Calculated properties

According to r²SCAN+rVV10, for the best-conducting or the mean polarisation, orthorhombic K2Cu3US5 [Cmcm] has a photon energy at which transitions between bands give an ε2 of 1 for the best-conducting or the mean polarisation of 1.31 eV and an energy of the lowest plasmon for the best-conducting or the mean polarisation of 0.74 eV.
According to GGA-PBEsol, orthorhombic Ho5Tl2Sb2 [Cmce] has a density of 10.10 g/cm³, an energy above competing phases of -13 meV/atom and a states at Fermi level of 0.92 per eV per atom.
At the r²SCAN+U level, CuNi9O10 [P-1] shows a volume of 9.2 Å³/atom.
At the perturbation theory (r²SCAN) level, orthorhombic AgMg2GaS4 [Pmn21] (temperature: 600, bands: hse06, carriers: holes, doping: 19) shows an electronic permittivity, as AMSET was given it of 4.7.